- Pd2Cl5F3 [Cm, monoclinic]: PBE0 (remark: doubtful) calculated E_g (direct) 2.153 eV
- tetragonal PbTiO3 [P4mm], +2% biaxial strain in the (110) plane: GW (G0W0@HSE06) calculated E_g (direct) 4.323 eV
- GaCl2I [C2/m, monoclinic], under 1.5 GPa pressure: rVV10 calculated E_g (direct) 2.454 eV
- Ga5In2N7 [R3m, rhombohedral]: DFT (PBEsol) calculated E_g (direct) 0.244 eV
- SnCdK2S4 [I-4, tetragonal], under 2 GPa pressure: hybrid DFT (HSE06) calculated E_g (direct) 2.804 eV
- CdI2-type SiS2 [P-3m1, trigonal], under uniaxial strain of -0.5% in the [11-20] direction: BEEF-vdW calculated E_g (direct) 2.114 eV
- ordered CaSi1.5Ge0.5O5 [P-1, triclinic]: hybrid DFT (HSE06) calculated E_g (direct) 6.444 eV
- Ca3N2 [P6_3/mmc, hexagonal]: LC-ωPBE calculated E_g (direct) 7.320 eV [observed: Ca3N2 (α, anti-bixbyite, Ia-3): band gap = 1.55 eV]